compound, case, theory, remark, result
the transition state of the gas-phase abstraction SiHCl3 + Cl → SiCl3 + HCl, doublet path, ωB97X-D3(BJ), -, length of the breaking Si–H bond 1.47 Å; Mayer bond order of the scissile silicon–hydrogen bond 0.93; Cl-H distance (forming bond) 2.82 Å; Cl–H Mayer bond order (forming bond) 0.00
β-Si3N4(0001) with 6.0 NH2 and 6.0 NH per nm², "etch step (*N)HfF3 + HCl(g) → *NH + HfClF3(g) (HCl breaking the last Hf-N back bond; once the site has reacted with 2 HF; Hf in place of the reacting Si atom; the site also has a dative bond to *NH2), 1.50 nm² cell", r2SCAN+rVV10, -, length of the newly formed N-H bond in the product 1.01 Å
single-atom Au on a suspended graphene sheet with a 4O-substituted divacancy rim, at the transition state for passing through, r2SCAN+rVV10, -, absolute out-of-plane displacement from the sheet mid-plane 2.25 Å; q_Bader(Au) 0.14 e; r_min(Au–C) 1.98 Å; ΔE_def(sheet) 3.63 eV
4H-silicon carbide, "Ga–C defect pair (Ga_Si–C_i), 4H polytype, charge +1, Cs symmetry, atom: the defect's C, with 1 C, 1 Si and 1 Ga as neighbours", DFT (r2SCAN), -, "ωE (stiffest axis, all other atoms clamped) 1365 cm^-1; second-highest vibrational wavenumber from the single-atom partial Hessian (all other atoms frozen) 573 cm^-1; single-atom vibrational frequency in the softest direction with all other atoms frozen 396 cm^-1"
the gas-phase ion-pair formation e⁻ + C3F6 → CF3CFCF⁺ (rearranged) + F⁻ + e⁻, parent molecule: hexafluoropropene, ωB97M-V//ωB97X-D3(BJ), not checked against measurements, 0 K thermochemical threshold energy 9.45 eV
amorphous InGaZnO4, "O atom (of a hydroxyl; neighbours Zn at 1.93 Å (which has 4 O), In at 2.13 Å (6 O), Zn at 2.17 Å (5 O); H at 0.979 Å; 0.98 Å from the defect) at interstitial H (charge +1; as a hydroxyl; nearest metals Zn at 2.2 Å, Zn at 2.4 Å, In at 2.5 Å, Ga at 2.7 Å and Ga at 2.8 Å)", DFT (r2SCAN), such values missed their lab check; a learned potential made the glass, ¹⁷O quadrupole coupling C_Q (eQV_zz/h) -4.66 MHz; EFG tensor asymmetry 0.58
single Ta atom on freestanding monolayer 1H-MoTe2 with a V_Mo defect, "where it lands, in a periodic sheet of 62 atoms", r2SCAN+rVV10, -, E_HOMO vs. vacuum level on the side with the atom -4.72 eV; lowest unoccupied eigenvalue aligned to the electrostatic vacuum potential on the atom's side -4.28 eV
H3PO4 attack on a Si(OH)3-OSiF3 cluster representing SiO2 with Si–O bond rupture in aqueous medium, "3 further explicit waters, etchant at 1 mol/L, associative path", ωB97M-V/SMD//B3LYP-D4, this method missed its lab check; the change with temperature is unreliable, ΔG‡ at 80 °C (maximum rise in G from the reactants or any prior minimum) 83.9 kJ mol⁻¹; log10(k_Eyring/s⁻¹) per bond at 80 °C with 1 mol/L etchant 0.5; ΔG‡ at 160 °C (maximum rise in G from the reactants or any prior minimum) 102.4 kJ mol⁻¹; log10(k_Eyring/s⁻¹) per bond at 160 °C with 1 mol/L etchant 0.6